Ag14In7Ga6SbO28 (P-3) | r²SCANh | enthalpy of formation -1.24 eV/atom
beta-Be₃N₂, (101̄0) surface | band alignment in G0W0 (on r²SCAN's bands) | ionisation potential of the most stable crystal face from one-shot GW 6.56 eV | G0W0 electron affinity of the most stable surface 1.10 eV
As6 Ca6 Cu5 Rh1 (P6̄2m) | HSE06 | volume 20.4 Å3/atom
F2 N4 Sc1 Y4 (P3̄m1) | r²SCAN+rVV10 | compression modulus 134 GPa
Ca1 Cu2 Se4 Si1 (I4̄2m) | r²SCAN+rVV10 | calculated VBM–CBM gap 1.58 eV
Fe1 Ni1 Sb2 Ti1 Zr1 (R3m) | r²SCAN+rVV10 | net magnetization 0.00 μB/atom
Ni1 O18 V11 (P1) | r2SCAN | density 5.06 g/cc | signed distance to the hull of all other phases (positive above) 24 meV atom⁻¹ | energy of cohesion 6.13 eV/atom | DOS at EF 0.31 per eV per atom
Pd1 Y2 (Pnma), (0 1 0) surface | r2SCAN | WF 3.15 eV
Cs2 In1 Pt2 (Immm) | r²SCAN+rVV10 | net magnetization 0.00 μB/atom
Na11Zr24N36 (P-31m) | r2SCAN | volume 13.2 Å3/atom
Al1 Cu1 Ge2 P4 (Pc) | r2SCAN | enthalpy of formation -0.28 eV/atom
SrCa(O2)(OH)2 (P21/m) | r2SCAN | enthalpy of formation -2.02 eV/atom